Calculated properties

* LaIrZn (P-6m2), +1.6% uniaxial strain along [1-100]: DFT-HSE06 N(E) within ~0.2 eV of EF 0.418 states/eV per atom, average electron speed at the Fermi level 4.827 10⁵ m/s, energy relative to the unstrained structure -0.789 meV atom⁻¹, stress along the uniaxial loading direction (positive for tension) -0.927 GPa
* Zr-Pt compound Zr5Pt3 (No. 115): PET-MAD-S 1.6 (machine-learned potential) compression modulus 130 GPa
* Ca3MgTe4 (Pm-3m): DFT-r2SCAN direction-averaged hole mass mh (harmonic mean) 0.307 m0, frequency of the highest optical mode at Γ in the computed cell 183.6 1/cm, formation energy referenced to the Fm-3m phases of CaTe and MgTe 37.93 meV atom⁻¹
* Na1 Sc1 Se1 Te1 (No. 160): WC E_form -1.39 eV per atom
* BaCuZn2 (R3m): DFT-r2SCAN phonon-limited basal-plane resistivity at room temperature 21.32 μΩ-cm, e-ph resistivity at room temperature (I ∥ c) 103.5 μΩ-cm, electron-phonon interaction constant lambda 0.631, electron mean free path at room temperature 5.125 nm
* Sc-In-Ga-Al compound ScInGaAl (No. 47): DFT-PBEsol (remark: doubtful) average electron speed at the Fermi level 5.960 10⁵ m/s
* beta-HfMo2O8 (C2/c), +1.5% uniaxial strain along [100]: DFT-PBEsol calculated smallest direct gap 2.978 eV
* antiperovskite Ca3SnO, ε_biax = +0.75% in the (111) plane: DFT-r2SCAN frequency of the lowest Γ-point optical mode (negative values denote imaginary frequencies) 98.90 1/cm
* Ca-Y compound CaY3 (No. 187): OFR2 N(E) within ~0.2 eV of EF 1.825 states/eV per atom, average electron speed at the Fermi level 1.444 10⁵ m/s
* GaAlS3 (gallium aluminum sulfide) (No. 155): DFT-HSE06 calculated smallest direct gap 2.656 eV
* Ge2Si3C2 (R3m): DFT-PBEsol frequency of the lowest Γ-point optical mode (negative values denote imaginary frequencies) 43.08 1/cm
* Ca-Zn-Ga compound Ca2ZnGa (No. 225), in the unit cell of Ca2AuGa: PET-OMat-S (machine-learned potential) frequency of the lowest Γ-point optical mode (negative values denote imaginary frequencies) 69.84 1/cm